Simulation summary

Q: What does r2SCAN with HSE06 band edges give for F on the O site in cuprite Cu$_2$O (using elemental reference phases for the atomic chemical potentials) (remark: not checked against measurements)?
A: The formation energy (E$_F$ = E$_g$/2) is 0.34 eV and the favoured charge state with the Fermi energy at the middle of the band gap is -1 e.

Q: What does B3LYP-D4/C-PCM with no outer waters give for aqueous [RuO2F2(H2O)] (trigonal bipyramidal, triplet)?
A: The shortest Ru–F bond length is 1.877 Å, the longest Ru–F bond length is 1.921 Å, the Ru–O bond length for the oxo ligand is 1.695 Å and the d(Ru–OH2) is 2.107 Å.

Q: What does B2GP-PLYP-D3(BJ)//ωB97X-D3(BJ) give for the ion-pair process e⁻ + AlCl2(NSi2H6)(g) → AlCl2⁻(g) + NSi2H6⁺(g, rearranged) + e⁻ (remark: not checked against measurements)?
A: The reaction threshold energy from thermochemistry at 0 K is 8.31 eV.

Q: What does r2SCAN+rVV10 give for cyclohexene adsorbed on hydroxylated α-Al2O3(0001), with 15.3 bridging OH per nm² (adsorbed as the whole molecule, 0.73 per square nanometre)?
A: The shortest non-bonded adsorbate C to surface H distance is 2.40 Å.

Q: What does HSE06 give for an O vacancy with 2 added H near the a-SiO$_2$/a-InGaZnO$_4$ interface (model 2) (z = 5.7 Å into amorphous SiO$_2$, with z = 0 at interface 2) (remark: one site in one model)?
A: The total spin magnetization in charge state +2 is 0.00 Bohr magnetons.

Task: estimate the DLPNO-CCSD(T)/CBS//B3LYP-D4 plus ωB97M-V/SMD solvation result for the SiH$_2$(OH)-SiH$_2$OH + HO$_2$⁻ reaction in water (Si–Si bond oxidation, silicon cluster model) (3 additional explicit water molecules, 1 M etchant, stepwise oxidation) (remark: this method missed its lab check; the change with temperature is unreliable).
Answer: decadic logarithm of the Eyring–Polanyi rate per bond in s⁻¹ at 80 °C with etchant at 1 mol dm⁻³ 8.7

Q: What does r2SCAN+rVV10 give for Ga-doped wurtzite Al$_{0.75}$Sc$_{0.25}$N with Ga on 16.7% of cation sites ((0001) film, ε$_{xx}$ = ε$_{yy}$ = +1%, single SQS cell (Al$_{28}$Sc$_{12}$Ga$_8$N$_{48}$))?
A: The effective coordination number (ECN) of Al is 4.0, the mean bond length around Al is 1.909 Å, the effective coordination number (ECN) of Ga is 4.0, the mean bond length around Ga is 1.964 Å, the effective coordination number (ECN) of Sc is 4.0 and the mean bond length around Sc is 2.084 Å.

Task: estimate the PBEsol on HSE06 geometries result for an oxygen divacancy (V$_{\mathrm{O}}$–V$_{\mathrm{O}}$) in wurtzite ZnO (charge +1, spin 1/2, about C1 symmetry, nucleus: Zn with 3 O at 1.94 to 1.95 Å, with the most spin) (remark: this charge is never the stable one; the isotropic part lacks core polarization).
Answer: isotropic hyperfine coupling constant of ⁶⁷Zn 92.2 MHz and ⁶⁷Zn anisotropic hyperfine constant b (A∥ = a + 2b) 5.56 MHz

Task: estimate the r2SCAN+rVV10 result for a substrate-free Hf$_{0.5}$Zr$_{0.5}$O$_2$ film with a thickness of 8 cation layers, cut parallel to the (011) plane of the polar Pca21 crystal (polar c axis, layer-by-layer Hf/Zr ordering, 4 adsorbed H$_2$O per face per 37 Å² surface unit cell) (remark: not checked against measurements).
Answer: average bond distance in metal layer 7 counting from the positively polarised surface 2.128 Å and average bond distance in metal layer 8 counting from the positively polarised surface 2.126 Å

Q: What does harmonic transition-state theory on RPBE//rev-vdW-DF2 give for the reaction Ti(N(CH3)2)2(Cp)* → Ti(N(CH3)2)2* + (Cp)* on Al-terminated γ-TiAl(110) (remark: the saddle has no imaginary mode on a rigid slab; DFT didn't follow the whole path)?
A: The log10(k$_f$/s⁻¹) at 200 °C is 2.6, the log10(k$_f$/s⁻¹) at 300 °C is 4.8 and the log10(k$_f$/s⁻¹) at 400 °C is 6.3.

Task: estimate the rev-vdW-DF2 result for Ru(CO)* → Ru* + CO* on the Ru(10-15) surface (remark: an earlier saddle may be higher).
Answer: ruthenium-oxygen distance in the activated complex (bond being broken) 2.94 Å, ν$_{imag}$ of the transition state (magnitude, slab frozen) 40 cm^-1, q$_{Bader}$(ads) at the TS -0.43 e and ΔE$_{ZPE}$‡ for the forward reaction -0.01 eV

Q: What does rev-vdW-DF2 give for the reaction SiFI2* → SiFI* + I* on Si-terminated hexagonal MoSi2(10-11) (remark: not checked against measurements; an adsorbate has partly split; the surface itself rearranges)?
A: The energy of reaction with all species adsorbed separately is -0.79 eV.

Q: What does transition-state theory on r2SCAN+rVV10 give for HfCl4 adsorbed on a full inhibitor layer of butylphosphonic acid (bound by BuPO3H2 + OH* → PC4H10O3* + H2O; 0.7 per nm²) on SiOCH, modeled as methylated amorphous SiO$_2$ with 2.8 Si-CH$_3$ and 1.4 OH per nm² (in-plane cell area 1.45 nm²) (remark: not checked against measurements; one patch of a glass that a learned potential made; the slab may have a lower form; with estimated vibrations)?
A: The Arrhenius activation energy for molecular desorption (250 °C) is 1.67 eV, the log₁₀ of the Arrhenius prefactor for desorption of the intact molecule, in s⁻¹, at 250 °C is 17.5, the common logarithm of k$_{des}$ in s⁻¹ for the molecularly adsorbed species leaving intact at 150 °C is -2.5, the common logarithm of k$_{des}$ in s⁻¹ for the molecularly adsorbed species leaving intact at 250 °C is 1.4 and the common logarithm of k$_{des}$ in s⁻¹ for the molecularly adsorbed species leaving intact at 350 °C is 3.9.

Q: What does transition-state theory on optB88-vdW//r2SCAN+rVV10 give for the reaction CF3C2H4SH → C3H4F3S* + H* (by S-H scission) on OH-terminated amorphous HfO$_2$ (6.7 OH nm⁻²) (A = 1.19 nm², P = 10 Pa) (remark: r2SCAN+rVV10 missed its lab check on sticking probabilities; one patch of a glass that a learned potential made; with estimated vibrations)?
A: The base-10 logarithm of the unimolecular rate constant from the adsorbed state in s⁻¹ at 250 °C is 12.3.

Task: estimate the harmonic transition-state theory on r2SCAN+rVV10//rev-vdW-DF2 result for IrF$_5$* dissociation to IrF$_4$* + F* at the (211) surface of iridium (remark: the same calculation in rev-vdW-DF2 missed its lab check on barriers).
Answer: log10(k$_f$/s⁻¹) at 200 °C 10.6, log10(k$_f$/s⁻¹) at 300 °C 11.0, log10(k$_f$/s⁻¹) at 400 °C 11.3 and log10 of the reverse rate constant in s⁻¹ at 300 °C, per site at unit coverages 5.3

Task: estimate the PBEsol + a Boltzmann size-effect model result for Nb2SnC MAX phase in P63/mmc (averaged over orientations, single crystal with fully diffuse surfaces) (remark: not checked against measurements; its bulk resistivity comes from a calculation that missed its lab check).
Answer: resistivity at 295 K for a film thickness of 5 nm 28.2 uOhm cm, resistivity at 295 K for a film thickness of 10 nm 22.2 uOhm cm, resistivity at 295 K for a film thickness of 20 nm 19.1 uOhm cm and resistivity at 295 K for a film thickness of 50 nm 17.3 uOhm cm